- gaseous Pt(CO)2(py), name: dicarbonyl(pyridine)platinum: ωB97M-V//ωB97X-D3(BJ) Pt(5d) character of the hole left by vertical ionisation 56 %, C(2p) character of the hole left by vertical ionisation 16 %, C(2s) character of the hole left by vertical ionisation 14 %, O(2p) character of the hole left by vertical ionisation 9 %, contribution from outside the free atoms' occupied shells to the orbital emptied by vertical ionisation 5 %, root-mean-square orbital radius r_rms of the electron removed by vertical ionization 1.8 Å